Relaxed structures from a DFT study of Zn on Al's site in InAl7N8 (Cm)

They can include metastable forms and reference structures, such as a clean host or a free molecule. Learned potentials proposed many of the starting structures, and made any amorphous part.

A periodic cell (Al27In4N32Zn, atomic moments summing to 0.8 μB), relaxed in r2SCAN with forces of up to 0.11 eV/Å left:
64
Lattice="-5.0701 6.3149 5.4776 5.0701 6.3149 -5.4776 -5.1002 6.3149 -5.4806" pbc="T T T"
Al -0.037 11.021 -8.186
N -0.739 9.45 -7.441
Al -2.623 9.47 -7.31
Al -2.519 12.617 -7.292
Al -2.685 15.789 -7.311
N -0.636 12.522 -7.225
In -5.079 6.328 -5.452
N -2.978 6.322 -5.469
Al -0.029 6.313 -5.454
N 1.916 6.313 -5.45
Al -5.112 9.509 -5.463
N -3.165 9.474 -5.453
In -0.019 9.492 -5.486
N 2.086 9.49 -5.473
N -2.992 12.63 -5.457
Al -0.041 12.61 -5.432
Al -5.121 15.794 -5.431
N -3.172 15.79 -5.442
N -0.645 7.782 -4.483
Al -2.523 7.9 -4.518
Al 2.489 7.91 -4.518
N -5.813 8.057 -4.527
N -5.758 10.961 -4.484
Al -2.551 11.054 -4.518
Al -2.55 14.205 -4.523
N -5.758 14.323 -4.467
N -5.756 17.266 -4.459
N -0.679 11.159 -4.434
Al -5.094 11.061 -2.756
N -3.187 4.715 -2.718
Al -0.013 4.743 -2.735
N 1.892 4.745 -2.718
Zn -5.059 7.861 -2.699
N -3.056 7.915 -2.711
Al -0.035 7.87 -2.726
N 1.883 7.867 -2.706
N -3.187 11.035 -2.707
Al -0.019 11.075 -2.705
Al -5.1 14.223 -2.728
N -3.186 14.227 -2.712
N -0.711 6.295 -1.973
N -5.878 9.563 -1.963
N -0.717 12.643 -1.934
Al -2.508 3.162 -1.822
N -0.586 3.16 -1.826
Al -2.6 6.314 -1.83
Al -2.478 9.472 -1.828
N -0.558 9.481 -1.8
Al -7.593 12.634 -1.828
N -5.67 12.631 -1.823
Al -2.609 12.635 -1.82
N -3.156 6.32 0.027
In 0.008 6.332 -0.022
In -5.07 9.445 -0.033
N -2.966 9.475 0.002
Al -2.538 4.746 0.951
N -5.739 7.782 1.013
Al -2.536 7.894 0.951
Al -7.621 11.054 0.954
N -5.737 11.147 0.989
Al -2.536 11.051 0.958
N -3.184 4.769 2.762
Al -5.087 7.881 2.756
N -3.176 7.876 2.762

A periodic cell (Al55In8N64Zn, charge -1), relaxed in r2SCAN:
128
Lattice="-10.1702 -6.3149 -0.003 10.1702 -6.3149 0.003 0.0301 -6.3149 10.9582" pbc="T T T"
N -2.97 -9.476 0.004
Al -0.01 -9.46 0.034
In 5.078 -9.474 0.002
In -10.132 -6.301 0.006
Al -5.098 -6.322 0.032
N -3.137 -6.332 0.015
In 0.002 -6.315 0.005
N 2.115 -6.295 0.006
Al 5.058 -6.315 0.041
N 7.01 -6.313 0.031
Al -0.027 -3.154 0.043
N 1.925 -3.174 0.029
N -2.962 -3.149 0.001
Al -7.62 -7.896 0.946
Al 2.538 -7.89 0.944
Al -2.53 -11.05 0.955
Zn 2.552 -11.035 0.964
N -0.659 -10.93 1.019
N -0.67 -8.002 1.023
Al -2.538 -7.897 0.955
Al 7.636 -7.895 0.955
N -5.736 -7.792 1.016
N 4.423 -7.774 1.017
N -5.603 -4.867 1.017
N 4.423 -4.849 1.02
Al -2.559 -4.737 0.955
Al 2.545 -4.735 0.955
N -0.669 -4.622 1.018
N -0.662 -1.685 1.019
N -3.181 -11.069 2.765
Al 0 -11.028 2.768
N -8.26 -7.911 2.765
Al -5.097 -7.871 2.756
N -3.182 -7.873 2.766
Al -0.008 -7.915 2.757
N 1.906 -7.908 2.767
Al 5.071 -7.879 2.756
N 6.989 -7.878 2.767
Al 10.165 -7.906 2.759
Al -5.077 -4.757 2.757
N -3.154 -4.756 2.784
Al 5.077 -4.754 2.758
Al -0.014 -4.717 2.757
N 1.906 -4.717 2.765
N 1.863 -11.026 2.896
N -0.726 -9.464 3.53
N -5.791 -6.317 3.528
N 4.374 -6.313 3.526
N -0.701 -3.153 3.53
Al -2.495 -12.633 3.654
N -0.586 -12.635 3.669
Al 2.484 -12.615 3.656
Al -7.581 -9.468 3.652
N -5.658 -9.475 3.665
Al -2.604 -9.469 3.653
Al 2.591 -9.482 3.658
N 4.521 -9.47 3.669
Al 7.58 -9.472 3.657
Al -2.485 -6.316 3.659
N -0.566 -6.316 3.671
Al 2.483 -6.317 3.652
In -5.065 -12.628 5.476
N -2.955 -12.628 5.488
Al -0.003 -12.63 5.512
N 1.946 -12.637 5.519
In -10.145 -9.472 5.478
N -8.033 -9.47 5.484
Al -5.094 -9.471 5.516
N -3.144 -9.472 5.508
In 0.034 -9.47 5.471
N 2.141 -9.462 5.5
Al 5.077 -9.472 5.513
N 7.032 -9.472 5.51
In -5.062 -6.314 5.476
N -2.95 -6.317 5.49
Al -0.004 -6.315 5.519
N 1.949 -6.313 5.508
Al -2.522 -14.207 6.435
Al 2.566 -14.205 6.436
Al -2.519 -11.051 6.435
Al 7.649 -11.053 6.44
Al -7.608 -11.046 6.437
Al 2.564 -11.049 6.434
Al -2.52 -7.893 6.438
Al 2.567 -7.895 6.438
N -0.646 -14.095 6.492
N -0.641 -11.161 6.491
N -5.728 -10.937 6.492
N 4.445 -10.937 6.495
N -5.725 -8.006 6.493
N 4.447 -8.005 6.493
N -0.643 -7.782 6.494
N -0.643 -4.849 6.495
N -3.161 -14.227 8.24
Al 0.012 -14.193 8.233
N 1.924 -14.181 8.227
Al 5.092 -14.227 8.239
N -8.247 -11.065 8.236
Al 0.011 -11.066 8.234
N 1.924 -11.067 8.242
Al 10.178 -11.07 8.244
Al -5.076 -11.032 8.237
N -3.155 -11.033 8.243
Al 5.087 -11.034 8.238
N 7.002 -11.035 8.246
N -3.162 -7.911 8.244
Al 0.013 -7.87 8.238
N 1.925 -7.882 8.227
Al 5.094 -7.909 8.236
N -0.685 -12.629 9
N -5.777 -9.471 8.995
N 4.391 -9.471 9.003
N -0.697 -6.313 9.007
Al -2.478 -15.788 9.131
N -0.569 -15.786 9.134
Al 2.497 -15.775 9.137
Al -7.558 -12.637 9.126
N -5.629 -12.631 9.13
Al -2.573 -12.633 9.132
Al 2.602 -12.63 9.134
N 4.527 -12.63 9.146
Al 7.591 -12.63 9.139
Al -2.473 -9.47 9.138
N -0.551 -9.47 9.142
Al 2.498 -9.469 9.135
N 1.912 -15.669 10.92
N -8.029 -12.732 10.9
In 5.121 -9.478 10.958

A periodic cell (Al55In8N64Zn, atomic moments summing to 0.8 μB), relaxed in r2SCAN:
128
Lattice="-10.1702 -6.3149 -0.003 10.1702 -6.3149 0.003 0.0301 -6.3149 10.9582" pbc="T T T"
In 0.037 -12.604 0.015
N -2.964 -9.474 0.004
Al -0.02 -9.45 0.029
Al -5.088 -6.364 0.008
N -3.145 -6.325 0.018
In 0.006 -6.312 0.002
N 2.116 -6.294 0.006
Al 5.059 -6.317 0.039
N 7.014 -6.311 0.032
N -2.979 -3.159 0.013
Al -0.016 -3.156 0.036
N 1.93 -3.167 0.028
Al 2.533 -7.881 0.949
Al -2.531 -11.046 0.959
Zn 2.508 -11.012 0.963
N -0.652 -10.925 1.021
N -0.671 -7.997 1.022
Al -7.603 -7.919 0.962
Al -2.538 -7.899 0.961
Al 7.629 -7.884 0.961
N -5.729 -7.803 1.014
N 4.422 -7.783 1.018
N -5.628 -4.897 1.008
N 4.426 -4.855 1.022
Al -2.546 -4.743 0.958
Al 2.549 -4.737 0.959
N -0.667 -4.616 1.015
N -0.653 -1.681 1.007
N -3.178 -11.067 2.765
Al 5.074 -11.081 2.791
Al -0.002 -11.022 2.771
N -8.259 -7.912 2.761
Al -5.091 -7.88 2.759
N -3.18 -7.875 2.768
Al -0.011 -7.908 2.759
N 1.904 -7.905 2.767
Al 5.073 -7.877 2.759
N 6.992 -7.873 2.766
Al 10.165 -7.908 2.761
N -3.178 -4.755 2.769
Al 5.078 -4.755 2.76
Al -0.011 -4.716 2.757
N 1.905 -4.715 2.765
N 1.884 -11.022 2.881
N -0.719 -9.462 3.53
N -5.797 -6.326 3.53
N 4.375 -6.315 3.525
N -0.711 -3.154 3.523
Al -2.493 -12.626 3.655
N -0.577 -12.631 3.664
Al 2.482 -12.623 3.664
Al -7.577 -9.472 3.654
N -5.656 -9.475 3.666
Al -2.6 -9.47 3.658
Al 2.588 -9.466 3.668
N 4.516 -9.473 3.666
Al 7.572 -9.468 3.657
Al -2.491 -6.319 3.658
N -0.573 -6.309 3.669
Al 2.485 -6.314 3.653
In -5.063 -12.628 5.475
N -2.953 -12.627 5.485
Al -0.004 -12.628 5.515
N 1.945 -12.635 5.517
In -10.148 -9.471 5.475
N -8.037 -9.469 5.482
Al -5.092 -9.472 5.516
N -3.143 -9.47 5.509
In 0.028 -9.467 5.478
N 2.137 -9.46 5.503
Al 5.076 -9.472 5.517
N 7.029 -9.472 5.507
In -5.064 -6.318 5.483
N -2.953 -6.315 5.488
Al -0.006 -6.311 5.519
N 1.945 -6.31 5.507
Al -2.521 -14.206 6.431
Al 2.564 -14.206 6.435
Al 7.649 -11.052 6.438
Al -7.606 -11.044 6.43
Al -2.518 -11.05 6.433
Al 2.561 -11.047 6.436
Al -2.52 -7.891 6.438
Al 2.567 -7.89 6.433
N -0.646 -14.093 6.489
N -0.641 -11.16 6.492
N -5.728 -10.938 6.491
N 4.443 -10.938 6.494
N -5.727 -8.01 6.495
N 4.445 -8.005 6.492
N -0.644 -7.776 6.5
N -0.644 -4.846 6.496
N -3.158 -14.228 8.239
Al 0.01 -14.188 8.23
N 1.923 -14.179 8.228
Al 5.093 -14.223 8.238
N -8.241 -11.064 8.236
Al 0.009 -11.067 8.235
N 1.923 -11.063 8.244
Al 10.183 -11.062 8.239
Al -5.071 -11.033 8.229
N -3.157 -11.031 8.243
Al 5.092 -11.037 8.235
N 7.009 -11.036 8.247
N -3.159 -7.908 8.248
Al 0.013 -7.871 8.239
N 1.926 -7.88 8.233
Al 5.101 -7.918 8.228
N -0.688 -12.628 9.002
N -5.776 -9.474 8.996
N 4.397 -9.473 9.002
N -0.678 -6.309 9.018
Al -2.474 -15.788 9.13
N -0.563 -15.784 9.133
Al 2.494 -15.769 9.128
Al -7.544 -12.634 9.096
N -5.626 -12.635 9.127
Al -2.574 -12.633 9.124
Al 2.604 -12.627 9.133
N 4.529 -12.63 9.147
Al 7.595 -12.627 9.142
Al -2.477 -9.471 9.132
N -0.556 -9.468 9.148
Al 2.507 -9.471 9.133
N 1.915 -15.676 10.923
N -7.989 -12.721 10.905
In 5.091 -15.786 10.953
In 5.128 -9.493 10.953

A periodic cell (Al27In4N32Zn, charge -1), relaxed in HSE06:
64
Lattice="-5.0701 6.3149 5.4776 5.0701 6.3149 -5.4776 -5.1002 6.3149 -5.4806" pbc="T T T"
Al -0.037 11.036 -8.201
N -0.739 9.474 -7.44
Al -2.638 9.488 -7.305
Al -2.523 12.63 -7.296
N -0.611 12.62 -7.287
Al -2.631 15.789 -7.297
In -5.069 6.327 -5.482
N 1.931 6.305 -5.461
In -0.015 9.469 -5.485
N 2.104 9.474 -5.48
N -3.221 9.589 -5.517
In -5.091 12.626 -5.483
N -2.989 12.649 -5.465
Al -0.032 6.31 -5.442
Al -5.119 9.485 -5.446
Al -0.04 12.624 -5.438
Al -5.125 15.79 -5.437
N -3.176 15.769 -5.444
N -0.53 7.775 -4.465
Zn -2.547 7.905 -4.512
Al 2.523 7.893 -4.523
N -5.759 8.007 -4.465
N -5.767 10.951 -4.464
Al -2.563 11.055 -4.536
N -0.678 11.157 -4.467
Al -2.549 14.21 -4.521
N -5.758 14.314 -4.468
N -5.751 17.265 -4.468
N -3.19 4.721 -2.713
Al -0.024 4.758 -2.727
N 1.892 4.77 -2.728
Al -5.109 7.916 -2.71
Al -0.006 7.871 -2.721
N 1.915 7.876 -2.696
Al -5.107 11.032 -2.726
N -3.19 11.031 -2.713
Al -0.027 11.066 -2.723
Al -5.111 14.226 -2.722
N -3.192 14.226 -2.713
N -3.239 7.918 -2.575
N -0.721 12.631 -1.957
N -0.723 6.314 -1.948
N -5.817 9.484 -1.947
Al -2.508 3.161 -1.827
N -0.594 3.157 -1.827
Al -2.62 6.326 -1.815
Al -2.51 9.463 -1.812
N -0.581 9.471 -1.809
Al -7.594 12.615 -1.833
N -5.665 12.628 -1.826
Al -2.607 12.625 -1.827
N -8.073 12.526 -0.058
N -3.16 6.305 0.048
In -5.063 9.469 -0.009
N -2.963 9.482 0.03
Al -7.623 11.047 0.945
Al -2.542 4.726 0.954
N -5.737 7.787 1.008
Al -2.539 7.894 0.959
N -5.738 11.147 1.007
Al -2.527 11.061 0.955
N -3.184 4.739 2.749
Al -5.092 7.875 2.755
N -3.176 7.877 2.765

A periodic cell (Al27In4N32Zn, net moment 1 μB), relaxed in HSE06 with forces of up to 0.16 eV/Å left:
64
Lattice="-5.0701 6.3149 5.4776 5.0701 6.3149 -5.4776 -5.1002 6.3149 -5.4806" pbc="T T T"
Al -0.039 11.042 -8.2
N -0.747 9.474 -7.447
Al -2.645 9.494 -7.316
Al -2.527 12.627 -7.299
N -0.61 12.629 -7.286
Al -2.637 15.79 -7.301
In -5.061 6.346 -5.472
N 1.932 6.31 -5.458
In -0.045 9.481 -5.501
N 2.073 9.464 -5.467
N -3.222 9.59 -5.518
In -5.096 12.626 -5.474
N -2.989 12.656 -5.469
Al -5.125 9.491 -5.45
Al -0.041 12.626 -5.434
Al -5.119 15.793 -5.438
N -3.169 15.785 -5.447
N -0.565 7.734 -4.472
Zn -2.601 7.948 -4.503
Al 2.528 7.892 -4.521
N -5.758 8.014 -4.463
N -5.784 10.945 -4.47
Al -2.57 11.067 -4.531
N -0.685 11.154 -4.461
Al -2.553 14.214 -4.517
N -5.758 14.321 -4.473
N -5.735 17.278 -4.475
N -3.194 4.72 -2.704
Al -0.027 4.751 -2.722
N 1.888 4.773 -2.731
Al -5.111 7.919 -2.707
Al -0.027 7.864 -2.682
N 1.89 7.875 -2.713
Al -5.113 11.025 -2.735
N -3.196 11.037 -2.713
Al -0.03 11.068 -2.716
Al -5.111 14.227 -2.73
N -3.197 14.222 -2.711
N -3.224 7.925 -2.586
N -0.73 6.305 -1.945
N -5.822 9.48 -1.95
Al -7.578 12.629 -1.871
N -0.709 12.633 -1.939
Al -2.521 3.152 -1.827
N -0.606 3.157 -1.817
Al -2.623 6.322 -1.81
Al -2.512 9.479 -1.806
N -0.586 9.471 -1.809
N -5.661 12.625 -1.83
Al -2.606 12.628 -1.83
N -8.009 12.547 -0.05
N -3.163 6.304 0.045
In -5.058 9.451 -0.014
N -2.957 9.485 0.031
Al -5.08 12.58 0.006
Al -2.557 4.731 0.961
N -5.744 7.782 1.013
Al -2.538 7.894 0.957
Al -7.604 11.028 0.974
N -5.729 11.139 1.006
Al -2.523 11.06 0.957
N -3.189 4.747 2.764
Al -5.098 7.879 2.757
N -3.182 7.884 2.763

A periodic cell (Al27In4N32Zn, charge +1), relaxed in HSE06 with forces of up to 0.11 eV/Å left:
64
Lattice="-5.0701 6.3149 5.4776 5.0701 6.3149 -5.4776 -5.1002 6.3149 -5.4806" pbc="T T T"
Al -0.029 11.051 -8.191
N -0.736 9.482 -7.431
Al -2.636 9.492 -7.318
Al -2.521 12.64 -7.294
N -0.594 12.642 -7.286
Al -2.625 15.804 -7.293
N 1.938 6.325 -5.451
In -5.069 6.354 -5.473
In -0.043 9.482 -5.487
N 2.075 9.468 -5.459
N -3.223 9.582 -5.504
In -5.097 12.637 -5.47
N -2.994 12.65 -5.465
Al -0.038 12.639 -5.434
Al -5.117 15.799 -5.438
N -3.169 15.794 -5.444
Zn -2.565 7.939 -4.504
Al 2.535 7.897 -4.512
N -5.748 8.02 -4.465
N -5.784 10.954 -4.461
Al -2.56 11.076 -4.509
N -0.676 11.156 -4.46
Al -2.552 14.222 -4.508
N -5.752 14.328 -4.465
N -5.731 17.285 -4.467
N -0.576 7.729 -4.448
N -3.184 4.735 -2.705
Al -0.019 4.763 -2.715
N 1.899 4.78 -2.716
Al -5.11 7.939 -2.709
Al -0.011 7.877 -2.672
N 1.907 7.888 -2.705
Al -5.104 11.038 -2.723
N -3.184 11.048 -2.704
Al -0.022 11.077 -2.713
Al -5.101 14.238 -2.726
N -3.188 14.238 -2.706
N -3.209 7.939 -2.59
N -0.721 6.315 -1.939
N -5.809 9.492 -1.943
Al -7.574 12.633 -1.875
N -0.703 12.642 -1.939
Al -2.517 3.167 -1.826
N -0.599 3.167 -1.814
Al -2.612 6.327 -1.799
Al -2.502 9.499 -1.793
N -0.577 9.481 -1.806
N -5.655 12.639 -1.823
Al -2.601 12.646 -1.822
N -8.026 12.551 -0.059
Al -0.035 3.191 0.026
In -5.059 9.463 -0.002
N -2.956 9.497 0.037
Al -5.07 12.588 0.01
N -3.163 6.322 0.051
Al -2.561 4.748 0.963
N -5.744 7.791 1.018
Al -2.534 7.91 0.962
Al -7.592 11.035 0.977
N -5.72 11.15 1.014
Al -2.528 11.075 0.963
N -3.181 4.755 2.765
Al -5.092 7.888 2.759
N -3.173 7.889 2.768

A periodic cell (Al27In4N32Zn, charge +1), relaxed in HSE06 with forces of up to 0.19 eV/Å left:
64
Lattice="-5.0701 6.3149 5.4776 5.0701 6.3149 -5.4776 -5.1002 6.3149 -5.4806" pbc="T T T"
Al -0.023 11.052 -8.188
N -0.737 9.482 -7.433
Al -2.636 9.498 -7.32
Al -2.52 12.641 -7.292
N -0.602 12.634 -7.283
Al -2.621 15.804 -7.288
N 1.95 6.32 -5.451
In -0.047 9.502 -5.493
N 2.059 9.46 -5.453
N -3.22 9.596 -5.519
In -5.091 12.64 -5.472
N -2.989 12.658 -5.468
Al -5.129 9.512 -5.448
Al -0.037 12.641 -5.434
Al -5.115 15.799 -5.434
N -3.169 15.786 -5.438
Al 2.53 7.9 -4.5
N -5.756 8.039 -4.452
Zn -2.602 8.015 -4.501
N -5.781 10.962 -4.462
Al -2.567 11.083 -4.522
N -0.679 11.161 -4.45
Al -2.546 14.209 -4.512
N -5.751 14.33 -4.465
N -5.723 17.285 -4.462
N -0.591 7.719 -4.448
N -3.181 4.723 -2.695
Al -0.014 4.765 -2.714
N 1.9 4.78 -2.722
Al -5.121 7.928 -2.697
Al 0.006 7.888 -2.664
N 1.907 7.893 -2.696
Al -5.102 11.034 -2.726
N -3.183 11.044 -2.708
Al -0.017 11.076 -2.707
Al -5.095 14.241 -2.728
N -3.182 14.232 -2.705
N -3.215 7.922 -2.595
N -0.718 6.323 -1.949
N -5.808 9.494 -1.941
Al -7.563 12.633 -1.905
N -0.693 12.646 -1.94
Al -2.513 3.155 -1.818
N -0.599 3.168 -1.812
Al -2.607 6.32 -1.803
Al -2.498 9.491 -1.8
N -0.576 9.486 -1.805
N -5.656 12.643 -1.819
Al -2.598 12.638 -1.83
N -8.053 12.5 -0.072
In -0.024 0.051 0.022
N -3.159 6.317 0.045
In -5.057 9.467 -0.006
N -2.958 9.498 0.031
Al -5.049 12.579 0.003
Al -2.553 4.744 0.959
N -5.738 7.795 1.019
Al -2.529 7.908 0.953
Al -7.597 10.994 0.997
Al -2.521 11.063 0.968
N -5.733 11.165 1.013
N -3.179 4.755 2.762
Al -5.083 7.894 2.757
N -3.168 7.89 2.764

A periodic cell (Al27In4N32Zn, charge +1), relaxed in DD-RSH-CAM with forces of up to 0.12 eV/Å left:
64
Lattice="-5.0701 6.3149 5.4776 5.0701 6.3149 -5.4776 -5.1002 6.3149 -5.4806" pbc="T T T"
Al -0.028 11.054 -8.192
N -0.738 9.484 -7.438
Al -2.637 9.497 -7.317
Al -2.525 12.635 -7.289
N -0.6 12.64 -7.281
Al -2.627 15.808 -7.291
N 1.942 6.321 -5.453
In -5.078 6.357 -5.472
In -0.051 9.489 -5.491
N 2.073 9.466 -5.458
N -3.233 9.605 -5.517
In -5.094 12.634 -5.467
N -2.989 12.655 -5.462
Al -0.034 12.638 -5.429
Al -5.11 15.8 -5.432
N -3.161 15.794 -5.438
N -0.566 7.725 -4.453
Al 2.527 7.897 -4.508
N -5.754 8.024 -4.461
Zn -2.594 7.96 -4.495
N -5.788 10.95 -4.462
Al -2.56 11.078 -4.514
N -0.677 11.16 -4.455
Al -2.544 14.218 -4.51
N -5.749 14.332 -4.465
N -5.727 17.285 -4.466
N -3.183 4.731 -2.703
Al -0.019 4.766 -2.718
N 1.899 4.779 -2.722
Al -5.117 7.935 -2.705
Al -0.013 7.875 -2.667
N 1.906 7.888 -2.7
Al -5.106 11.031 -2.728
N -3.185 11.047 -2.705
Al -0.022 11.076 -2.711
Al -5.101 14.24 -2.727
N -3.187 14.234 -2.71
N -3.219 7.938 -2.569
N -0.72 6.316 -1.94
N -5.814 9.49 -1.946
Al -7.57 12.637 -1.882
N -0.7 12.642 -1.941
Al -2.519 3.161 -1.827
N -0.604 3.168 -1.818
Al -2.611 6.327 -1.802
Al -2.501 9.495 -1.792
N -0.576 9.48 -1.801
N -5.654 12.636 -1.828
Al -2.6 12.643 -1.827
N -8.02 12.538 -0.065
Al -0.039 3.191 0.025
N -3.156 6.318 0.05
In -5.055 9.46 -0.005
N -2.95 9.499 0.037
Al -5.066 12.583 0.003
Al -2.558 4.746 0.965
N -5.739 7.788 1.021
Al -2.528 7.911 0.957
Al -7.587 11.032 0.982
Al -2.524 11.071 0.964
N -5.718 11.152 1.01
N -3.182 4.759 2.765
Al -5.088 7.887 2.76
N -3.17 7.892 2.763

A periodic cell (Al27In4N32Zn, charge -1), relaxed in DD-RSH-CAM with forces of up to 0.10 eV/Å left:
64
Lattice="-5.0701 6.3149 5.4776 5.0701 6.3149 -5.4776 -5.1002 6.3149 -5.4806" pbc="T T T"
Al -0.037 11.034 -8.202
N -0.739 9.474 -7.44
Al -2.638 9.492 -7.308
Al -2.522 12.631 -7.297
N -0.612 12.618 -7.286
Al -2.629 15.788 -7.298
In -5.074 6.323 -5.483
N 1.936 6.305 -5.462
In -0.013 9.469 -5.484
N 2.108 9.474 -5.48
N -3.221 9.599 -5.521
In -5.094 12.627 -5.483
N -2.99 12.653 -5.467
Al -0.03 6.311 -5.44
Al -5.119 9.489 -5.446
Al -0.041 12.624 -5.436
Al -5.127 15.789 -5.436
N -3.175 15.766 -5.445
N -0.523 7.774 -4.465
Zn -2.55 7.901 -4.513
Al 2.529 7.895 -4.524
N -5.753 8.01 -4.464
N -5.767 10.951 -4.463
Al -2.564 11.062 -4.538
N -0.68 11.158 -4.467
Al -2.549 14.208 -4.521
N -5.759 14.316 -4.466
N -5.752 17.261 -4.466
N -3.19 4.722 -2.713
Al -0.025 4.761 -2.729
N 1.891 4.772 -2.73
Al -5.109 7.917 -2.707
Al -0.003 7.87 -2.723
N 1.917 7.876 -2.698
Al -5.108 11.032 -2.726
N -3.19 11.031 -2.714
Al -0.028 11.066 -2.725
Al -5.112 14.227 -2.722
N -3.192 14.225 -2.713
N -3.241 7.918 -2.565
N -0.723 6.315 -1.951
N -0.721 12.63 -1.961
N -5.816 9.486 -1.948
Al -2.508 3.161 -1.828
N -0.595 3.158 -1.829
Al -2.62 6.326 -1.811
Al -2.512 9.463 -1.806
N -0.583 9.47 -1.81
Al -7.595 12.611 -1.834
N -5.666 12.628 -1.826
Al -2.606 12.625 -1.829
N -8.077 12.515 -0.064
In -5.067 9.469 -0.006
N -2.964 9.482 0.034
N -3.159 6.304 0.052
Al -7.622 11.045 0.943
Al -2.539 4.724 0.954
N -5.739 7.785 1.009
Al -2.538 7.896 0.961
Al -2.525 11.059 0.955
N -5.74 11.15 1.008
N -3.185 4.735 2.747
Al -5.093 7.874 2.753
N -3.176 7.878 2.767

A periodic cell (Al27In4N32Zn, net moment 1 μB), relaxed in DD-RSH-CAM with forces of up to 0.12 eV/Å left:
64
Lattice="-5.0701 6.3149 5.4776 5.0701 6.3149 -5.4776 -5.1002 6.3149 -5.4806" pbc="T T T"
Al -0.04 11.04 -8.209
N -0.747 9.471 -7.452
Al -2.646 9.493 -7.319
Al -2.526 12.627 -7.295
N -0.613 12.623 -7.286
Al -2.63 15.798 -7.294
In -5.061 6.323 -5.486
N 1.929 6.307 -5.465
In -0.042 9.507 -5.511
N 2.07 9.46 -5.466
N -3.223 9.607 -5.524
In -5.101 12.619 -5.47
N -2.996 12.655 -5.469
Al -0.046 12.632 -5.432
Al -5.126 15.791 -5.426
N -3.176 15.781 -5.443
N -0.456 7.743 -4.465
Zn -2.7 7.944 -4.521
Al 2.536 7.889 -4.522
N -5.746 8.006 -4.469
N -5.785 10.94 -4.465
Al -2.57 11.074 -4.532
N -0.687 11.159 -4.46
Al -2.554 14.213 -4.524
N -5.76 14.315 -4.467
N -5.748 17.271 -4.471
N -3.194 4.723 -2.71
Al -0.024 4.759 -2.728
N 1.891 4.773 -2.73
Al -5.116 7.915 -2.707
N 1.9 7.881 -2.706
Al -5.111 11.021 -2.734
N -3.194 11.034 -2.713
Al -0.028 11.068 -2.72
Al -5.106 14.224 -2.73
N -3.192 14.229 -2.714
N -3.223 7.92 -2.581
Al -0.001 7.87 -2.647
N -5.818 9.477 -1.95
N -0.714 12.63 -1.952
N -0.728 6.313 -1.946
Al -2.516 3.16 -1.828
N -0.603 3.161 -1.823
Al -2.623 6.319 -1.804
Al -2.512 9.473 -1.804
N -0.584 9.472 -1.805
Al -7.585 12.624 -1.839
N -5.66 12.622 -1.834
Al -2.602 12.631 -1.837
Al -0.034 3.179 0.027
In -5.068 9.453 -0.007
N -2.964 9.486 0.029
N -8.022 12.554 -0.042
Al -5.077 12.554 -0.008
N -3.166 6.305 0.05
Al -2.555 4.73 0.963
N -5.745 7.782 1.015
Al -2.539 7.9 0.961
Al -7.61 11.045 0.954
N -5.732 11.142 1.007
Al -2.525 11.056 0.957
N -3.187 4.746 2.76
Al -5.097 7.876 2.756
N -3.18 7.88 2.768

A periodic cell (Al27In4N32Zn, charge +1, net moment 2 μB), relaxed in HSE06 with forces of up to 0.22 eV/Å left:
64
Lattice="-5.0701 6.3149 5.4776 5.0701 6.3149 -5.4776 -5.1002 6.3149 -5.4806" pbc="T T T"
Al -0.027 11.052 -8.191
N -0.739 9.481 -7.436
Al -2.638 9.499 -7.319
Al -2.519 12.635 -7.291
N -0.603 12.63 -7.277
Al -2.619 15.801 -7.289
N 1.955 6.316 -5.458
In -0.049 9.501 -5.495
N 2.059 9.464 -5.453
N -3.221 9.603 -5.52
In -5.091 12.638 -5.47
N -2.987 12.656 -5.465
Al -0.033 12.639 -5.431
Al -5.11 15.798 -5.432
N -3.165 15.779 -5.438
N -0.564 7.725 -4.451
Al 2.525 7.903 -4.501
N -5.754 8.034 -4.453
Zn -2.63 8.038 -4.478
N -5.779 10.955 -4.467
Al -2.562 11.082 -4.527
Al -2.545 14.21 -4.516
N -5.75 14.33 -4.466
N -5.724 17.282 -4.464
N -0.676 11.158 -4.446
N -3.186 4.718 -2.695
Al -0.016 4.776 -2.712
N 1.897 4.778 -2.73
Al -5.119 7.921 -2.696
Al 0.012 7.886 -2.665
N 1.911 7.888 -2.693
Al -5.103 11.033 -2.731
N -3.185 11.045 -2.712
Al -0.012 11.07 -2.703
Al -5.097 14.238 -2.728
N -3.184 14.231 -2.709
N -3.222 7.919 -2.583
N -0.719 6.329 -1.947
N -5.806 9.493 -1.939
Al -7.563 12.638 -1.89
N -0.691 12.642 -1.945
Al -2.513 3.153 -1.817
N -0.6 3.173 -1.819
Al -2.61 6.318 -1.801
Al -2.499 9.49 -1.805
N -0.576 9.48 -1.8
N -5.653 12.639 -1.824
Al -2.594 12.638 -1.835
N -8.06 12.492 -0.07
In -0.018 0.05 0.02
Al -0.03 3.192 0.027
N -3.159 6.316 0.05
In -5.061 9.473 -0.004
N -2.958 9.497 0.03
Al -5.04 12.595 -0.008
Al -2.552 4.743 0.965
N -5.733 7.8 1.019
Al -2.527 7.906 0.957
Al -7.619 10.998 0.989
Al -2.517 11.064 0.965
N -5.744 11.184 1.01
N -3.175 4.756 2.768
Al -5.081 7.894 2.762
N -3.169 7.891 2.764
